First-principles data

Q: What does DFT (r2SCAN) give for an O atom (bonded to 2 In and 1 Ga; 1.81 Å from the defect) at an O vacancy (charge +2; the missing O was bonded to 1 In, 1 Ga and 1 Zn; nearest metals In at 1.9 Å, Zn at 2.0 Å, Ga at 2.5 Å, Ga at 3.1 Å and Ga at 3.3 Å) in a-InGaZnO4 (cooling rate 270 K/ps) (remark: not checked against measurements; a learned potential made the glass; without the cell's charged background, about 0.2 eV higher per unit of positive charge; with the core hole its sign may differ)?
A: The O 1s binding energy shift in the initial-state approximation, relative to the O mean in the pristine film is 0.26 eV and the initial-state oxygen 1s core-electron binding energy minus that of the same atom without the defect is 0.28 eV.